Calculated properties

Q: What does r2SCAN give for a dilute Ti solute in Zr3N in R-3c?
A: The heat of solution of Ti is 0.23 eV, the heat of solution of Ti at saturation is 0.38 eV and the change of volume by one atom of Ti is -5.0 Å³.

Q: What does r2SCAN give for a dilute Ti impurity in beta-ZrSi in No. 63?
A: The heat of solution of Ti is -1.31 eV, the heat of solution of Ti at saturation is 0.27 eV and the change of volume by one atom of Ti is -5.1 Å³.